DFT results

| Crystal | Symmetry | Case | Functional | Remark | Result |
|---|---|---|---|---|---|
| amorphous mixed oxide of indium, gallium and zinc in the atomic proportions 3:1:2 | - | Zn atom (bonded to 4 O; 2.42 Å from the defect) at interstitial H (charge -1; as a hydroxyl; nearest metals Zn at 2.4 Å, Zn at 2.4 Å, Zn at 2.5 Å, In at 2.8 Å and In at 2.9 Å) | HSE06 on r2SCAN geometries | such values missed their lab check; a learned potential made the glass; metals trap two of the electrons, and in HSE06 such forms are almost never as stable as charge +1 | C_Q(⁶⁷Zn) 21.5 MHz |
| gas-phase reaction CH3CH2OH → C2H4 + H2O | - | - | optB88-vdW//PBE0-D3(BJ) | the same calculation in ωB97M-V missed its lab check on main-group barriers | one-step enthalpy of activation, 298 K 239.5 kJ/mol |
| gas-phase bond fission of WOBr4 yielding WBr4 + O | - | - | CCSD(T)//ωB97X-D3(BJ) | not checked against measurements; some of this molecule's thresholds have a large triples correction | bond strength (BDE, 0 K) 5.97 eV |
| amorphous GaZnO_x (Ga/Zn = 1/5) | - | O atom (bonded to 2 Ga and 1 Zn; 3.38 Å from the defect) at an O vacancy holding one H (charge +1; as H on metal; the missing O was bonded to 1 Ga and 3 Zn; nearest metals Zn at 1.5 Å, Zn at 2.1 Å, Zn at 2.1 Å, Ga at 2.4 Å and Zn at 3.4 Å) | r²SCAN | not checked against measurements; a learned potential made the glass; without the cell's charged background, about 0.2 eV higher per unit of positive charge; with the core hole its sign may differ | O 1s binding energy shift in the initial-state approximation, relative to the O mean in the pristine film 0.14 eV; initial-state contribution to the O 1s binding energy shift, referenced to the same atom with no defect present 0.13 eV |
| Ta6Zn7 | R-3m | r2SCAN structure | LAK + Boltzmann transport with a constant mean free path | not checked against measurements | three-axis-averaged transverse orbital Δρ/ρ(0) at Bℓ = 100 T nm (ℓ the mean free path) 3.9 %; three-axis-averaged transverse orbital Δρ/ρ(0) at Bℓ = 1000 T nm (ℓ the mean free path) 94 %; ordinary (orbital) longitudinal magnetoresistance averaged over three axes at a field–mean-free-path product of 100 T nm 1.7 %; ordinary (orbital) longitudinal magnetoresistance averaged over three axes at a field–mean-free-path product of 1000 T nm 28 % |
| the gas-phase reaction AlH2(N(CH3)2) → AlH3 + CH3NCH2 | - | - | r2SCAN-D4//PBE0-D3(BJ) | the same calculation in ωB97M-V missed its lab check on main-group barriers; the saddle lies below the separated products | one-step enthalpy of activation, 298 K 143.7 kJ/mol |
| the reaction Ru(EtCp)2* → Ru(cyclo[C(CHCH3)CHCHCHCH])(EtCp)* + H* on Ru(0001) precovered with 10.1 H per nm² | - | 1.59 nm² cell | optB88-vdW//rev-vdW-DF2 | the same calculation in rev-vdW-DF2 missed its lab check on clean surfaces' barriers; the search may have missed a lower arrangement of the layer; any barrier to entering the layer is left out | transition-state energy relative to the gas-phase reactant -0.66 eV |
| oxygen-deficient wurtzite Zn0.67Mg0.33O (2.08% of O sites vacant, no charge compensation) | - | fully relaxed, one Zn32Mg16O47 SQS, lowest unconstrained polarization switching pathway found for 48 f.u. | r2SCAN+rVV10 | - | volume per cation at the transition state 22.35 Å³; lattice parameter ratio c/a of the transition-state structure 1.324; calculated band gap Eg (at the transition state) 1.71 eV |
| amorphous-phase InGaZnO4 | - | O atom (bonded to 2 In and 2 Ga; 2.96 Å from the defect) at an O vacancy holding two H (charge 0; as two H on metals; the missing O was bonded to 2 In and 1 Zn; nearest metals In at 2.0 Å, In at 2.4 Å, Zn at 3.2 Å, Ga at 3.3 Å and Ga at 3.6 Å) | r²SCAN | not checked against measurements; a learned potential made the glass; with the core hole its sign may differ | O 1s binding energy shift in the initial-state approximation, relative to the O mean in the pristine film 0.79 eV; initial-state contribution to the O 1s binding energy shift, referenced to the same atom with no defect present 0.19 eV |
| amorphous Ta2O5 surface bearing 4.7 OH groups per nm² | - | reaction [C2H5O]* + MoO2Cl2 → Cl* + [C2H5O]MoO2Cl at a full inhibitor layer of ethanol (bound by EtOH + OH* → C2H5O* + H2O; 4.7 per nm²), less one molecule per cell,, 1.27 nm² supercell | r2SCAN+rVV10 | not checked against measurements; one patch of a glass that a learned potential made; the slab has a lower form | overall reaction energy, separated reactants to separated products 0.14 eV |
| reaction 3 Rh(acac)(CO)2(g) + 4 SiH3N(CH3)2(g) → Rh3Si4(s) + 4 CH3NCH2(g) + 3 CH3CCH(g) + 3 CH2CO(g) + 6 CO(g) + 13/2 H2(g) + 3 H2O(g) | - | acac: acetylacetonate | rev-vdW-DF2 | this method missed its lab check, putting depositions too far uphill | ΔEel for the reaction 13.70 eV; reaction free energy at 200 °C with each gas at 1 bar -0.54 eV; reaction free energy at 300 °C with each gas at 1 bar -3.15 eV; reaction free energy at 400 °C with each gas at 1 bar -5.76 eV |
| (0001) face of 4H-SiC with a single hydrogen atom on every outermost silicon | - | tetrakis(dimethylamido)hafnium adsorbed, 0.98 nm² supercell | optB88-vdW//r2SCAN+rVV10 | not checked against measurements; on the hexagonally stacked one of this polytype's two terraces | adsorption energy for molecular (undissociated) adsorption, negative if favorable -0.83 eV |
| the gas-phase dissociation GaMe2(NC4H8)⁻ → GaMe(NC4H8) + CH3⁻ | - | ligand: pyrrolidino | ωB97M-V//ωB97X-D3(BJ) | not checked against measurements; the ion is at best metastable | energy change on dissociation at 0 K 3.06 eV |
| amorphous InZnO_x (In/Zn = 1/2) | - | In atom (bonded to 5 O at 2.11 to 2.19 Å), non-defective cell, melt-quench realization 1 | HSE06 on r2SCAN geometries | such values missed their lab check, which had only other elements; a learned potential made the glass | C_Q(¹¹⁵In) 221 MHz |
| bare Ru(0001) vs. a-HfO2 (6.7 OH/nm²) | - | initial uptake of tetrakis(dimethylamido)hafnium after the inhibitor trimethylamine (100 Pa; a full layer wherever it stays), precursor gas at 10 Pa | transition-state theory on rev-vdW-DF2//r2SCAN+rVV10 (no better than guessing on published processes) | this method missed its lab check on sticking probabilities; first steps on ideal surfaces, not a film's selectivity; one patch of a glass that a learned potential made; this approach missed its lab check on selectivity; uptake on Ru(0001) may be too high | base-10 logarithm of the uptake rate on Ru(0001) relative to HfO2 at 150 °C -17.9; base-10 logarithm of the uptake rate on Ru(0001) relative to HfO2 at 250 °C -16.5; base-10 logarithm of the uptake rate on Ru(0001) relative to HfO2 at 350 °C -15.4 |
| monoclinic hafnia | P2_1/c | Ti_Hf center, charge 0, atom: O with 3 Hf at 2.12 to 2.20 Å and 1 Ti at 2.31 Å, 2.3 Å from the defect | r²SCAN | - | QTAIM atomic charge of O in the ground state -1.33 e; Bader charge difference Δq of O (defective minus pristine crystal) 0.02 e |
| F in place of one Si atom 3.1 Å below the Ni-terminated δ-Ni2Si(100) surface | - | axes b < a < c | BEEF-vdW on rescaled rev-vdW-DF2 geometries | the same calculation in rev-vdW-DF2 missed its lab check on pure metals | ΔE_seg (this site minus the equivalent site at 3.5 Å depth) 0.09 eV |
| amorphous Al2O3 with 7.2 OH per nm² | - | CF3C2H4SH adsorbed, 1.11 nm² cell | transition-state theory on r2SCAN+rVV10 | not checked against measurements; one patch of a glass that a learned potential made; the slab has a lower form | Arrhenius activation energy of molecular desorption at 250 °C 0.87 eV; log10 of the desorption prefactor of the molecularly adsorbed species in s⁻¹ at 250 °C 18.0; log10 of the rate constant for non-dissociative desorption in s⁻¹ at 150 °C 7.7; log10 of the rate constant for non-dissociative desorption in s⁻¹ at 250 °C 9.7; log10 of the rate constant for non-dissociative desorption in s⁻¹ at 350 °C 11.0; log10 of the rate constant for non-dissociative desorption in s⁻¹ at 450 °C 11.9 |
| dehydrated amorphous SiO2 with 1.4 free OH groups per nm² and strained, exposed Si atoms | - | PCl3 adsorbed, 1.45 nm² supercell, gas pressure 10 Pa | transition-state theory on r2SCAN+rVV10 | not checked against measurements; one patch of a glass that a learned potential made; the slab has a lower form | log10 of the fractional coverage of physisorbed or chemisorbed intact molecules in equilibrium with the gas at 250 °C, not counting reactions -7.1 |
| (001)-oriented ferroelectric BaTiO3 film (P4mm) sandwiched between short-circuited iridium-terminated IrAl(001) electrodes | - | 16 cation planes thick, ending in TiO2 below and BaO above, CsCl-type IrAl strained to fit the film, abrupt single-domain model | LDA on r2SCAN+rVV10 geometries | not checked against measurements; the electrode is strained by up to 6.2% | excess energy of the P↑ state over the P↓ state -0.13 J/m2 |
| beta-gallium(III) oxide | C2/m | N_i center, lowest-energy structure taken separately for each charge | HSE | the supercell may bias an open shell's anisotropy; not checked against measurements | P_min (q = 0), lowest principal value of the elastic dipole tensor Pij (P > 0 for expansion) 6.9 eV; middle principal value of the elastic dipole tensor Pij at q = 0 (positive = expands the crystal) 11.2 eV; elastic dipole tensor, max. principal value (q = 0, > 0 for expansion) 19.1 eV |
| tetragonal molybdenum disilicide | I4/mmm | Cu_i center | PBEsol on r2SCAN geometries | not checked against measurements; may not be converged with the cell's size | Cu defect formation energy (reference: elemental bulk Cu) 3.11 eV |
| isolated neutral Cl–Lu diatomic system | - | collision: head-on, energy: CM frame, electronic state: lowest found | scalar-relativistic PBE0 | not checked against measurements | internuclear separation at closest approach for E = 1000 eV 0.581 Å; internuclear separation at closest approach for E = 3000 eV 0.4121 Å |
| InMe3 adsorbed on bare wurtzite ZnO(10-10) | - | adsorbed without dissociation, 0.75/nm² | r2SCAN+rVV10 | partly dissociated, with a bond stretched by over 18%; at best metastable, as a reacted form is lower in r2SCAN+rVV10 | net Bader charge of the adsorbate 0.20 e; adsorption-induced vacuum level shift -0.27 eV |